Simulation summary

## Cd3ZnSeTe3 in P3m1
HSE06 hybrid DFT results
calculated band gap: 1.3 eV